Calculated properties

| formula | system | functional | Ge-O distance at the transition state (a bond that the reaction forms) [Å] | Ge-H distance at the transition state (a bond that the reaction forms) [Å] | scissile O–H bond length in the transition structure [Å] | scissile Ge–Ge bond length in the transition-state geometry [Å] |
|---|---|---|---|---|---|---|
| H-covered Ge(111) with one adatom bound to each topmost Ge | etch step (*Ge)GeH2Cl + H2O(g) → *GeH + GeH2Cl(OH)(g) (H2O breaking the last Ge-Ge back bond), 1.25 nm² cell | r2SCAN+rVV10 | 1.96 | 2.14 | 1.05 | 3.11 |